Simulation summary

At the vdW-DF3-opt2 level, neutral V_Sc in Sc2ZrPd (space group P4/mmm) (supercell size: 32 atoms) shows an electronic DOS in a window of about ±0.4 eV centered on the Fermi energy of 1.066 states/eV per atom.

According to PBEsol, Ag_Cu (site 1 of 4) in Cu10Sn3 (space group P6_3/m) (1 out of 20) has an electronic DOS in a window of about ±0.4 eV centered on the Fermi energy of 0.229 states/eV per atom.

At the PBEsol level, Ag4Cu (space group C2/m) (remark: doubtful: it relaxed to a cell whose proportions differ from the given one's by over 8%) shows an electronic DOS in a window of about ±0.4 eV centered on the Fermi energy of 0.270 states/eV per atom.

According to HSE06, Hf3Ti2C2N3 (space group Imm2) has an electronic DOS in a window of about ±0.4 eV centered on the Fermi energy of 0.247 states/eV per atom.

At the LDA level, O_C (next to 6 Zr) in Hf3Zr3C2N4 (space group P3m1) (1 out of 6) shows an electronic DOS in a window of about ±0.4 eV centered on the Fermi energy of 0.272 states/eV per atom.

At the MGGAC level, a neutral Au-on-Al antisite in V4AuAlC2 (space group P-6m2) (32-atom cell) shows an electronic DOS in a window of about ±0.4 eV centered on the Fermi energy of 0.557 states/eV per atom.

According to r2SCAN+D3(BJ), Ti_Sc in Mg9LaSc2 (space group C2/m) (1 out of 6) has an electronic DOS in a window of about ±0.4 eV centered on the Fermi energy of 0.738 states/eV per atom, a spin polarization near the Fermi level of 7.06 %, a net μ_spin per cell of 4.374 Bohr magnetons and a largest local spin magnetic moment μ_spin of 1.997 Bohr magnetons.

According to HSE06, neutral V_Hf (6-fold site) in Hf3Co3Ga (space group Cmcm) (supercell size: 42 atoms) has an electronic DOS in a window of about ±0.4 eV centered on the Fermi energy of 0.486 states/eV per atom.

At the rVV10 level, Sb_S (site 6 of 8) in Mo2VReS8 (space group Cm) (1 out of 16) shows an electronic DOS in a window of about ±0.4 eV centered on the Fermi energy of 0.310 states/eV per atom.

At the HSE06 level, a neutral C interstitial in RhCo3 (space group P63/mmc) (24-atom cell) (remark: doubtful: the cells may be in different spin or electronic states, so their differences needn't come from the stated change) shows an electronic DOS in a window of about ±0.4 eV centered on the Fermi energy of 0.349 states/eV per atom, a spin polarization near the Fermi level of -37.81 %, a net μ_spin per cell of 41.04 Bohr magnetons and a largest local spin magnetic moment μ_spin of 2.185 Bohr magnetons.

At the LDA level, Pt substituting for Au in BaAuCu (space group P-6m2) (1 in 8) (remark: doubtful) shows an electronic DOS in a window of about ±0.4 eV centered on the Fermi energy of 0.375 states/eV per atom.

At the v2-sregTM level, Pd3NiSe4 (space group P42/m) (remark: doubtful: the average over energy may be far from the value at the Fermi level itself, and can even change the other way) shows an electronic DOS in a window of about ±0.4 eV centered on the Fermi energy of 0.574 states/eV per atom.

At the r2SCAN+rVV10 level, neutral Al_Ti in Ti2TaNi2Al5 (space group P4/mbm) (supercell size: 40 atoms) shows an electronic DOS in a window of about ±0.4 eV centered on the Fermi energy of 0.571 states/eV per atom.

According to r²SCAN, a neutral O interstitial in EuFe4Al8 (space group I4/mmm) (26-atom cell) has an electronic DOS in a window of about ±0.4 eV centered on the Fermi energy of 0.748 states/eV per atom, a spin polarization near the Fermi level of 11.86 %, a net μ_spin per cell of 29.07 Bohr magnetons and a largest local spin magnetic moment μ_spin of 6.623 Bohr magnetons.

According to LDA, Cr2PtRh5 (space group P4/mmm) (long dopant–dopant distance) has an electronic DOS in a window of about ±0.4 eV centered on the Fermi energy of 1.057 states/eV per atom, a spin polarization near the Fermi level of 38.36 %, a net μ_spin per cell of 5.541 Bohr magnetons and a largest local spin magnetic moment μ_spin of 1.721 Bohr magnetons.

At the SOGGA level, neutral V_Ru in Sc3Ru2IrAl3 (space group P-62m) (supercell size: 27 atoms) shows an electronic DOS in a window of about ±0.4 eV centered on the Fermi energy of 0.653 states/eV per atom.